{"formula": "α-cristobalite SiO2(101) slab bearing 4.9 single silanols (≡Si-OH) per square nanometer of surface", "case": "band of the bend of OH bonded to Si (the 3rd highest in wavenumber of 6 such; one mode per cell) at the reacting site before the step Si-O-H* + HfCl4 → Si-O-HfCl3* + HCl (earlier: SiCl4 binds at O-H and loses Cl as HCl, then H2O replaces the grafted group's Cl with OH, releasing HCl (three times)), cell area 1.6 nm²", "xc": "r2SCAN+rVV10", "remark": "such values missed their lab check in r2SCAN+rVV10", "harmonic vibrational frequency [1/cm]": 1036}
{"formula": "rock salt AlN with Mg on 12.5% of the cation sites and compensating vacancies on 4.17% of the N sites", "case": "stress-free, one quasi-random Al42Mg6N46 cell", "xc": "LDA", "remark": "not checked against measurements", "unit-cell edge length a [angstrom]": 4.055}